r²SCAN run on amorphous InGaZnO4 of low density (5.53 g/cm³), Zn atom (neighbours O at 1.89 and 1.92 Å; nearest metal Zn at 2.45 Å; 2.24 Å from the defect) with the most spin in its sphere at an O vacancy holding one H (charge 0; as H on metal; the missing O was bonded to 1 In and 2 Zn; nearest metals Zn at 1.5 Å, Zn at 2.2 Å, In at 2.3 Å, Ga at 3.0 Å and Zn at 3.4 Å) (remark: a learned potential made the glass; it may ionize in a larger cell; this form is never the stable one in HSE06) finished: site-projected s spin magnetisation (PAW sphere) = 0.095 electrons, spin-up minus spin-down p occupancy of the atom's PAW sphere = 0.062 electrons, net spin of d character in the atom's projector augmented-wave sphere = 0.002 electrons